Simulation summary

hexagonal Hf₃Pt₂CoAl₃ (P6̄2m) by DFT (r2SCAN) => density 11.80 g/cm³, mean distance to the nearest neighbour 2.622 Å, lattice constant a 7.089 Å, lattice constant c 3.446 Å, mean distance from the Co site to its 6 nearest neighbours 2.451 Å
tetragonal RhPdIn₂ (P4/mmm), ordering with P4/mmm symmetry, 33% of pairs unlike by DFT (r2SCAN) => density 10.75 g/cm³, mean distance to the nearest neighbour 2.796 Å